DFT results

α-aluminium oxide in #167, iridium-for-aluminum substitution, charge +1, spin 1/2, about C3 symmetry, nucleus: Ir with 6 O at 1.97 to 1.99 Å, part of the defect and with the most spin | r2SCAN on HSE06 geometries | Voronoi spin population of the atom: 0.670 electrons
4H-silicon carbide in #186, aluminum-for-silicon substitution neighboring a vanadium-for-silicon substitution, 4H polytype, charge -1, spin 1/2, on the hexagonal site of Si and the quasi-cubic site of Si, about Cs symmetry, nucleus: Si with 4 C at 1.85 to 1.90 Å, 3.11 Å from the atom with the most spin, mean of 2 alike | PBEsol on HSE06 geometries | Voronoi spin population of the atom: 0.011 electrons
HZO in #7, scandium-for-hafnium substitution neighboring a tungsten-for-hafnium substitution, polar orthorhombic phase, Hf and Zr in alternate (001) planes, charge 0, spin 1/2, about C1 symmetry, nucleus: W with 7 O at 1.94 to 2.23 Å, part of the defect and with the most spin | PBEsol on HSE06 geometries | Voronoi spin population of the atom: 0.675 electrons
gallium(III) phosphide, antimony-for-gallium substitution, charge -1, spin 1/2, about C3v symmetry, nucleus: Ga with 4 P at 2.36 Å, 8.34 Å from the atom with the most spin, mean of 3 alike | r2SCAN on HSE06 geometries | Voronoi spin population of the atom: 0.006 electrons
cubic Y2O3 in Ia-3, Ge on Y's site next to Ge on Y's site, charge -1, spin 1/2, on the Y site with 6 O at a mean 2.28 Å and the Y site with 6 O at a mean 2.28 Å, about C1 symmetry, nucleus: Y with 6 O at 2.22 to 2.32 Å, 3.83 Å from the atom with the most spin | r2SCAN on HSE06 geometries (remark: this charge is never the stable one) | Voronoi spin population of the atom: 0.007 electrons
A-lanthanum(III) oxide, hafnium-for-lanthanum substitution neighboring a zirconium-for-lanthanum substitution, charge +1, spin 1/2, about Cs symmetry, nucleus: La with 7 O at 2.39 to 2.83 Å, 5.09 Å from the atom with the most spin | HSE06 (remark: this charge is never the stable one) | Voronoi spin population of the atom: 0.038 electrons | p-projected spin magnetization within the atom's PAW sphere: 0.001 electrons | d-projected spin magnetization within the atom's PAW sphere: 0.015 electrons | f component of the site's PAW-sphere spin magnetisation: 0.005 electrons
gallium(III) nitride, lithium-for-gallium substitution neighboring a scandium-for-gallium substitution, charge 0, spin 1, about Cs symmetry, nucleus: Sc with 4 N at 2.02 to 2.11 Å, part of the defect, 4.61 Å from the atom with the most spin | HSE06 | Voronoi spin population of the atom: 0.006 electrons | p-projected spin magnetization within the atom's PAW sphere: 0.002 electrons | d-projected spin magnetization within the atom's PAW sphere: 0.006 electrons
monoclinic ZrO2 in P21/c, Os on Zr's site, charge -1, spin 1/2, about C1 symmetry, nucleus: Os with 6 O at 2.01 to 2.21 Å, part of the defect and with the most spin | PBEsol on HSE06 geometries | Voronoi spin population of the atom: 0.770 electrons
silicon, substitutional germanium neighboring copper at an interstitial site, charge 0, spin 1/2, about C2v symmetry, nucleus: Si with 4 Si at 2.36 Å, 4.71 Å from the atom with the most spin, mean of 2 alike | DD-PBE0 on HSE06 geometries (remark: probably depends on the cell's size) | Voronoi spin population of the atom: 0.004 electrons
rutile stannic oxide, rhodium-for-tin substitution, charge 0, spin 1/2, about D2h symmetry, nucleus: Sn with 6 O at 2.06 to 2.07 Å, 3.7 Å from the atom with the most spin, mean of 4 alike | DD-PBE0 on HSE06 geometries | Voronoi spin population of the atom: 0.000 electrons
germanium, vacancy neighboring fluorine at an interstitial site, at the measured lattice, charge 0, spin 1/2, about Cs symmetry, nucleus: Ge with 4 Ge at 2.45 Å, 6.15 Å from the atom with the most spin | PBEsol on HSE06 geometries (remark: sensitive to the k-mesh) | Voronoi spin population of the atom: 0.024 electrons
aluminum nitride, chromium-for-aluminum substitution, charge +2, spin 1/2, about Cs symmetry, nucleus: Cr with 4 N at 1.79 to 1.81 Å, part of the defect and with the most spin | DD-PBE0 on HSE06 geometries | Voronoi spin population of the atom: 1.077 electrons
zinc-blende SiGe, iron-for-silicon substitution, an ordered alloy, charge 0, spin 2, about C3v symmetry, nucleus: Si with 4 Ge at 2.40 to 2.42 Å, 3.92 Å from the atom with the most spin, mean of 3 alike | HSE06 | Voronoi spin population of the atom: 0.008 electrons | atomic s spin population ρ_s (PAW sphere): 0.002 electrons | p-projected spin magnetization within the atom's PAW sphere: 0.003 electrons
alpha-quartz SiO2 in P3221, Re on Si's site, charge +1, spin 1, about C2 symmetry, nucleus: Re with 4 O at 1.82 to 1.83 Å, part of the defect and with the most spin | DD-PBE0 on HSE06 geometries | Voronoi spin population of the atom: 1.404 electrons
monoclinic HfO2 in P21/c, Nb on Hf's site next to Zr on Hf's site, charge 0, spin 1/2, about C1 symmetry, nucleus: Nb with 7 O at 2.00 to 2.26 Å, part of the defect and with the most spin | PBEsol on HSE06 geometries | Voronoi spin population of the atom: 0.683 electrons
zinc-blende GaAs in F-43m, Cr on Ga's site, charge -1, spin 2, about Cs symmetry, nucleus: Ga with 4 As at 2.43 to 2.47 Å, 3.99 Å from the atom with the most spin, mean of 2 alike | r2SCAN on HSE06 geometries | Voronoi spin population of the atom: 0.019 electrons
cubic boron nitride in #216, magnesium-for-boron substitution neighboring a silicon-for-boron substitution, charge +1, spin 1/2, about Cs symmetry, nucleus: Si with 4 N at 1.65 to 1.69 Å, part of the defect, 4.29 Å from the atom with the most spin | DD-PBE0 on HSE06 geometries | Voronoi spin population of the atom: 0.001 electrons
C in Fd-3m, Ge on C's site next to a vacancy of C, charge +1, spin 1/2, about C2h symmetry, nucleus: C with 4 C at 1.51 to 1.55 Å, 1.51 Å from the atom with the most spin, mean of 4 alike | r2SCAN on HSE06 geometries | Voronoi spin population of the atom: 0.005 electrons
zircon-type hafnium orthosilicate, aluminum-for-silicon substitution neighboring a phosphorus-for-silicon substitution, charge -1, spin 1/2, about C1 symmetry, nucleus: Hf with 8 O at 2.10 to 2.27 Å, 3.49 Å from the atom with the most spin | DD-PBE0 on HSE06 geometries (remark: this charge is never the stable one) | Voronoi spin population of the atom: 0.007 electrons